Simulation summary

Task: estimate the r²SCAN result for Y2Mg3Fe2 intermetallic (space group Cmmm, orthorhombic).
Answer: electric field gradient (EFG) Vzz at yttrium nuclei 2.42 ×10²¹ V/m², EFG asymmetry (Y) 0.90, electric field gradient (EFG) Vzz at iron nuclei 7.47 ×10²¹ V/m² and EFG asymmetry (Fe) 0.04

Task: estimate the r²SCAN result for NaCoIO6 (space group P312, trigonal).
Answer: electric field gradient (EFG) Vzz at sodium nuclei -0.63 ×10²¹ V/m², EFG asymmetry (Na) 0.43, modulus of the sodium nuclear quadrupole coupling e²Qq/h 1.59 MHz, highest Na NQR frequency 0.820 MHz, electric field gradient (EFG) Vzz at cobalt nuclei -14.9 ×10²¹ V/m² and EFG asymmetry (Co) 0.08